Computed values

compound & space group & system & functional & remark & result \\
\hline
monoclinic IGZO & P2/m & (V$_{In}$ + H$_{i}$) complex, Ga and Zn ordered in rows, charge -2, on the In site with 6 O at 2.15 to 2.21 Å, atom: O with 1 Zn at 1.89 Å and 2 In at 2.06 Å, 2.4 Å from the defect & r2SCAN & - & ground-state Bader charge of O -1.26 e; change in O Bader charge relative to the perfect crystal 0.02 e \\
bare (0001) face of beta-Si$_{3}$N$_{4}$ & - & O atom (bonded to C, and to Si of the surface) of intact adsorbed CO, coverage 0.67 per nm² & r²SCAN on r²SCAN+rVV10 geometries & the surface is metastable, as it has a lower form; less sure, as electrons probably drifted into a level that the hole pulls down & Bader charge on O in the core-hole state, including the charge of the hole -0.76 e; ΔN$_{Bader}$ of the adsorbate (core-hole state minus ground state, overestimates charge transfer) 0.53 \\
α-cristobalite SiO$_{2}$(101) with 4.9 Q³ silanols/nm² & - & surface O atom (bonded to H and Si, and to Hf of the adsorbate; 0.1 Å below the adsorbate-free surface's top heavy atom) beside the adsorbed product of the step O-Hf(NEtMe)3* + H → O-Hf(NEtMe)2* + HNEtMe (earlier: Hf(NEtMe)4 binds at O-H and loses NEtMe as HNEtMe), coverage 0.61 per nm² & r²SCAN on r²SCAN+rVV10 geometries & the product may have lower forms; less sure, as electrons probably drifted into a level that the hole pulls down & Bader charge on O in the core-hole state, including the charge of the hole -1.19 e \\
pristine monoclinic ZrO$_{2}$($\bar{1}$11) & - & O atom (bonded to H and C, and to Zr of the surface; donating an H bond to O) of intact adsorbed iPrOH, coverage 0.75 per nm² & r²SCAN on r²SCAN+rVV10 geometries & - & Bader charge on O in the ground state -1.28 e; Bader charge on O in the core-hole state, including the charge of the hole -0.77 e; ΔN$_{Bader}$ of the adsorbate (core-hole state minus ground state, overestimates charge transfer) 0.21 \\
α-alumina & - & (V$_{O}$ + V$_{O}$) complex, charge -2 & r2SCAN & leaves out electrons in basins with no nucleus & average net Bader charge of 2 oxygen atoms at a distance of 3.4 Å from the defect centre -1.69 e; average net Bader charge of 2 oxygen atoms at a distance of 3.9 Å from the defect centre -1.71 e \\
hydroxylated monoclinic HfO2(-111), with 2.3 terminal OH and 2.3 bridging OH per nm² & - & surface O atom (bonded to Hf, and to Si of the adsorbate; accepting an H bond from O; level with the adsorbate-free surface's top heavy atom) beside the adsorbed product of the step O-H* + SiMe2(NMe2)2 → O-SiMe2(NMe2)* + HNMe2, coverage 0.76 per nm² & r²SCAN on r²SCAN+rVV10 geometries & the product may have lower forms & Bader charge on O in the ground state -1.49 e; Bader charge on O in the core-hole state, including the charge of the hole -0.86 e \\
unpassivated silicon (100) in the p(2×2) tilted-dimer structure & - & O atom (bonded to C; O-C 1.18 Å) of intact adsorbed Co(CO)3(NO), coverage 0.85 per nm² & r²SCAN on r²SCAN+rVV10 geometries & - & Bader charge on O in the ground state -1.12 e \\
bare W(110) & - & O atom (in C5O5W; bonded to C; one of 3 alike) of reacted W(CO)6 (split into C5O5W (on W) and CO (on W)), coverage 0.88 per nm² & r²SCAN on r²SCAN+rVV10 geometries & other products may be lower; a charge-transfer final state, so the main line may lie higher & Bader charge on O in the core-hole state, including the charge of the hole -0.72 e; ΔN$_{Bader}$ of the adsorbate (core-hole state minus ground state, overestimates charge transfer) 0.88 \\
monoclinic HZO & Pc & Y$_{Hf}$, polar orthorhombic phase, Hf and Zr in alternate (001) planes, charge -1 & r2SCAN & - & average net Bader charge of 2 oxygen atoms at a distance of 2.2 Å from the defect centre -1.35 e; average net Bader charge of 5 oxygen atoms at a distance of 2.3 Å from the defect centre -1.34 e; net Bader charge of one oxygen atom located 3.2 Å from the centre of the defect -1.34 e; average net Bader charge of 4 zirconium atoms at a distance of 3.5 Å from the defect centre 2.67 e; net Bader charge of one oxygen atom located 3.5 Å from the centre of the defect -1.32 e; net Bader charge of one hafnium atom located 3.5 Å from the centre of the defect 2.65 e \\
Ir(111)-(2×2)-O (θ = 1/4, fcc sites) & - & surface O atom (bonded to Ir, and to Si of the adsorbate; 0.9 Å above the adsorbate-free surface's top heavy atom) beside reacted SiH(NMe2)3 (rearranged), coverage 0.98 per nm² & r²SCAN on r²SCAN+rVV10 geometries & other products may be lower & Bader charge on O in the ground state -1.37 e; Bader charge on O in the core-hole state, including the charge of the hole -0.83 e \\
fluorinated wurtzite ZnO(0001), with 5.6 bridging F per nm² & - & surface O atom (bonded to 4 Zn; 2.0 Å below the surface's top heavy atom; one of 6 alike) & r²SCAN on r²SCAN+rVV10 geometries & the slab has an unscreened polarization field & Bader charge on O in the ground state -1.27 e; Bader charge on O in the core-hole state, including the charge of the hole -0.80 e \\
pristine RuO$_{2}$ (110) facet & - & surface O atom (bonded to 3 Ru; 2.4 Å below the surface's top heavy atom; one of 6 alike) & r²SCAN on r²SCAN+rVV10 geometries & - & Bader charge on O in the ground state -0.89 e; Bader charge on O in the core-hole state, including the charge of the hole -0.66 e \\
pristine TiN (100) facet & - & O atom (bonded to C, and to Ti of the surface; O-C 1.17 Å, O-surface Ti 2.50 Å) of intact adsorbed tricarbonyl(2,3-dimethylbutadiene)ruthenium, coverage 0.86 per nm² & r²SCAN on r²SCAN+rVV10 geometries & - & Bader charge on O in the ground state -1.24 e; Bader charge on O in the core-hole state, including the charge of the hole -0.78 e; ΔN$_{Bader}$ of the adsorbate (core-hole state minus ground state, overestimates charge transfer) 0.76 \\
MIM structure with a monoclinic ZrO$_{2}$(010) dielectric, TiN(001) electrodes and 5.5 × 10¹⁴ cm⁻² of excess O & - & O atom (bonded to 4 Zr at 2.13 to 2.34 Å; 4.5 Å into the monoclinic ZrO2(010) from the electrode's outer plane) in a stack & r2SCAN & one small model of the interface & Bader charge on O in the ground state -1.36 e; on-site electron population difference, core-hole state minus ground state, in bands within ~1 eV of E$_{F}$ 0.00 \\
bare Cu(111) surface & - & O atom (in C4FeO4; bonded to C; one of 4 alike) of reacted Fe(CO)5 (split into C4FeO4 (on Cu) and CO (on Cu)), coverage 1.14 per nm² & r²SCAN on r²SCAN+rVV10 geometries & other products may be lower & Bader charge on O in the ground state -1.16 e; Bader charge on O in the core-hole state, including the charge of the hole -0.75 e; ΔN$_{Bader}$ of the adsorbate (core-hole state minus ground state, overestimates charge transfer) 0.82; difference between the highest and lowest initial-state O 1s shifts of like atoms 0.21 eV \\
cubic yttrium oxide & - & Ti$_{Y}$, charge +1, on the Y site with 6 O at 2.28 Å, atom: O with 1 Ti at 2.03 Å and 3 Y at 2.32 to 2.37 Å, 2.0 Å from the defect & r2SCAN & - & ground-state Bader charge of O -1.39 e; change in O Bader charge relative to the perfect crystal 0.08 e \\
c-indium oxide & - & (N$_{O}$ + V$_{In}$) complex, charge +2, on the In site with 6 O at 2.13 to 2.23 Å, atom: O with 1 N at 1.26 Å and 1 In at 2.39 Å, 1.3 Å from the defect & r2SCAN & - & ground-state Bader charge of O -0.71 e; change in O Bader charge relative to the perfect crystal 0.58 e \\
4H-SiC(0001), with one OH on each top Si atom & - & surface O atom (bonded to Si; accepting 2 H bonds from O; level with the adsorbate-free surface's top heavy atom) beside reacted 1,3-dimethylimidazol-2-ylidene (turned into C5H9N2 (with H from the slab, with no bond to the surface)), coverage 1.02 per nm² & r²SCAN on r²SCAN+rVV10 geometries & an idealized termination; other products may be lower & Bader charge on O in the ground state -1.53 e; Bader charge on O in the core-hole state, including the charge of the hole -0.88 e \\
bare RuAl(110) & - & O atom (bonded to C and Al, and to Al of the surface) of intact adsorbed AlMe2(OiPr), coverage 1.00 per nm² & r²SCAN on r²SCAN+rVV10 geometries & at best metastable, as a reacted form is lower & Bader charge on O in the ground state -1.47 e; Bader charge on O in the core-hole state, including the charge of the hole -0.88 e; ΔN$_{Bader}$ of the adsorbate (core-hole state minus ground state, overestimates charge transfer) 0.43 \\
amorphous Al2O3 between Ru(0001) electrodes & - & O atom (bonded to 2 Al at 1.74 to 1.79 Å and 1 Ru at 2.11 Å; 2.1 Å into the amorphous Al2O3 from the electrode's outer plane) in a stack & r2SCAN & one small model of the interface; the stack has a lower, rebuilt form & Bader charge on O in the ground state -1.57 e; on-site electron population difference, core-hole state minus ground state, in bands within ~1 eV of E$_{F}$ -0.02 \\
Ru(0001) surface with a 1/4 ML p(2×2) oxygen adlayer in hcp hollow sites & - & O atom (in OH; bonded to H, and to 2 Ru of the surface) of the adsorbed product of the step H2O → OH* + H* (H2O dissociates at a bond to H), coverage 0.99 per nm² & r²SCAN on r²SCAN+rVV10 geometries & the product may have lower forms & Bader charge on O in the ground state -1.08 e; Bader charge on O in the core-hole state, including the charge of the hole -0.79 e; ΔN$_{Bader}$ of the adsorbate (core-hole state minus ground state, overestimates charge transfer) 0.53 \\
Mo(110), with half a layer of O in threefold hollows (2×1) & - & O atom (in CO; bonded to C) of reacted W(CO)6 (split into C5O5W (on Mo and O) and CO (on Mo)), coverage 0.89 per nm² & r²SCAN on r²SCAN+rVV10 geometries & other products may be lower & Bader charge on O in the ground state -1.13 e; Bader charge on O in the core-hole state, including the charge of the hole -0.74 e; ΔN$_{Bader}$ of the adsorbate (core-hole state minus ground state, overestimates charge transfer) 0.99 \\
MIM structure with a monoclinic HfO$_{2}$(010) dielectric, TiN(001) electrodes and 3.7 × 10¹⁴ cm⁻² of excess O & - & O atom (bonded to 3 Hf at 2.07 to 2.27 Å; 2.3 Å from the defect's centre; 4.7 Å into the monoclinic HfO2(010) from the electrode's outer plane) at an O vacancy (4.3 Å into the monoclinic HfO2(010) from the electrode's outer plane) in a stack & r2SCAN & one small model of the interface; includes a wider rearrangement of the stack & Bader charge on O in the ground state -1.37 e; on-site electron population difference, core-hole state minus ground state, in bands within ~1 eV of E$_{F}$ 0.01 \\
anatase (titanium dioxide) & - & (F$_{O}$ + V$_{Ti}$) complex, charge -3, atom: O with 2 Ti at 1.80 to 1.84 Å, 2.0 Å from the defect & r2SCAN & - & ground-state Bader charge of O -0.99 e; change in O Bader charge relative to the perfect crystal 0.17 e \\